Computed values

crystal  symmetry  case  method  remark  result  experimental value
hexagonal niobium disilicide  -  (10-11)-oriented surface  the study of adsorption in BEEF-vdW (on RPBE's structures)  -  spread of the adsorption energy of O over BEEF-vdW's ensemble 0.37 eV  -
Ga₂Co₃MnV₂  Pn-3m  -  DFT-r2SCAN  -  density 8.27 g/cm³; energy above competing phases 39 meV/atom; cohesive energy 4.33 eV/atom; states at Fermi level 0.27 per eV per atom  -
HfZrO₄ (hafnium zirconate)  P2₁/c  Bi at the Hf position  r²SCAN, against HSE06's band edges  -  defect's donor level, below the conduction-band bottom 3.46 eV; defect's acceptor level, above the valence-band top 1.91 eV; defect's deepest level, from the nearer band edge 1.91 eV  -
pyrochlore neodymium tin oxide  -  -  DFT-HSE06  4f levels left out  calculated least direct gap 4.44 eV  band gap 3.5 eV (pyrochlore)